DFT results

Formula	System	Functional	Remark	Standard Gibbs energy change at 25 °C [kJ/mol]
aqueous conversion of [TiCl2(H2O)4]²⁺ (octahedral, singlet) to [TiCl2(H2O)5]²⁺ (pentagonal bipyramidal, singlet)	balanced by liquid water	ωB97M-V/SMD//B3LYP-D4 with no outer waters	not checked against measurements	25.1
the aqueous conversion of [Ce(H2O)9]⁴⁺ (tricapped trigonal prismatic, singlet) to [Ce(H2O)8]⁴⁺ (square antiprismatic, singlet)	balanced by liquid water	LC-ωPBE-D3(BJ)/SMD//B3LYP-D4 with no outer waters	not checked against measurements	-2.1
aqueous conversion of [Co(C2H4NO2)(H2O)4]⁺ (octahedral, quartet, ligand bound by 1 O on N and 1 carbonyl O, protonated at amide N) to [Co(C2H4NO2)(H2O)5]⁺ (octahedral, quartet, ligand bound by 1 O on N, protonated at amide N)	balanced by liquid water; ligand, in any protonation state: acetohydroxamate	r²SCAN-D4/SMD//B3LYP-D4 with no outer waters	not checked against measurements	24.7
aqueous conversion of [Ce(NH3)(OH)(H2O)7]³⁺ (capped square antiprismatic, singlet) to [Ce(NH3)(OH)(H2O)6]³⁺ (square antiprismatic, singlet)	balanced by liquid water	LC-ωPBE-D3(BJ)/SMD//B3LYP-D4 with no outer waters	not checked against measurements	-18.0
the aqueous conversion of [VO2Cl2]⁻ (tetrahedral, singlet) to [VO2Cl2(H2O)2]⁻ (octahedral, singlet)	balanced by liquid water	LC-ωPBE-D3(BJ)/SMD//B3LYP-D4 with no outer waters	not checked against measurements	40.5
aqueous conversion of [Ti(NH3)(H2O)5]³⁺ (octahedral, doublet) to [Ti(NH3)(H2O)6]³⁺ (pentagonal bipyramidal, doublet)	balanced by liquid water	LC-ωPBE-D3(BJ)/SMD//B3LYP-D4 with no outer waters	not checked against measurements	31.3
the aqueous conversion of [ZrBr(OH)3(H2O)2] (distorted octahedral, singlet) to [ZrBr(OH)3(H2O)] (trigonal bipyramidal, singlet)	balanced by liquid water	LC-ωPBE-D3(BJ)/SMD//B3LYP-D4 with no outer waters	not checked against measurements	25.0
aqueous conversion of [Cu(C2H3N3)(H2O)5]²⁺ (octahedral, doublet, ligand bound by 1 ring N, protonated at ring N) to [Cu(C2H3N3)(H2O)4]²⁺ (square pyramidal, doublet, ligand bound by 1 ring N, protonated at ring N)	balanced by liquid water; ligand, in any protonation state: 1,2,3-triazole	ωB97M-V/SMD//B3LYP-D4 with no outer waters	not checked against measurements	8.6